Computed values

With PBEsol, we obtain for F8Mg2NiSr (P2/m) a density of 3.755 g/cm^3, a mean NN distance of 2.033 Å, a lattice parameter a of 4.877 Å, a unit-cell parameter b of 6.443 Å, a lattice parameter c of 4.884 Å and an angle between the a and c axes of the conventional cell of 91.46 deg.

With PBEsol, we obtain for Mn4Co8ZnIn3 (Pm-3m) (-0.5% biaxial strain in the (110) plane) a density of 9.348 g/cm^3, a mean NN distance of 2.460 Å, a shortest Mn nearest-neighbour distance of 2.472 Å, a largest Mn–ligand distance in the first coordination shell of 2.907 Å and a strain component in the direction normal to (110) of 0.365 %.

With PBEsol, we obtain for CoMnPd2 (I4/mmm) a density of 10.16 g/cm^3, a mean NN distance of 2.650 Å, a lattice parameter a of 3.801 Å, a lattice parameter c of 7.390 Å and an average nearest-neighbor distance at the 12-coordinate Pd site of 2.663 Å.

Calculations on C14H12F4At2N2 (P2_1/c) with HSE06+D3 yield a density of 2.822 g/cm^3, a mean NN distance of 1.274 Å, a lattice parameter a of 11.36 Å, a unit-cell parameter b of 5.550 Å, an angle between the a and c axes of the conventional cell of 108.1 deg and an avg. 1NN shell distance (At site) of 2.189 Å.